Computed values

Within r²SCAN+rVV10, rhombohedral TlInSe₂ (R-3m, rhombohedral) is found to have a magnetic moment of 0.00 μB per atom.

tetragonal NaAuF₄ (P4/mcc, tetragonal) was studied in DFT (r2SCAN), where its magnetic moment equals 0.00 μB per atom.

Within DFT (r2SCAN), rhombohedral Tb₂GeTe (R-3m, rhombohedral) (remark: 4f moments left out) is found to have a magnetic moment of 0.00 μB per atom.

Within r²SCAN+rVV10, rhombohedral KNi₂Te₃ (R-3m, rhombohedral) is found to have a magnetic moment of 0.00 μB per atom.

Within DFT (r2SCAN), monoclinic Ca₃Rh₂O₆ (C2/m, monoclinic) is found to have a magnetic moment of 0.00 μB per atom.

C11b NbSi₂ (I4/mmm, tetragonal) was studied in DFT (r2SCAN), where its magnetic moment equals 0.00 μB per atom.

orthorhombic Ba₂SrF₆ (Immm, orthorhombic) was studied in hybrid DFT (HSE06), where its magnetic moment equals 0.00 μB per atom.

Within r²SCAN+rVV10, orthorhombic LuZn₂ (Imma, orthorhombic) is found to have a magnetic moment of 0.00 μB per atom.